CH₂C(O)CHCHC(CC)CC* + O* → CH₂C(O)CHCC(CC)CC* + OH* on Ru(101̄1) was studied in rev-vdW-DF2, where its d(C–H) at the transition state for the bond being cleaved equals 1.55 Å, its H-O bond length in the transition state (forming bond) equals 1.23 Å, its TS imaginary mode frequency with a frozen slab (absolute value) equals 1536 cm^-1, its transition-state net Bader charge of the adsorbate equals -2.74 e and its change in forward activation energy on including zero-point energy equals -0.16 eV.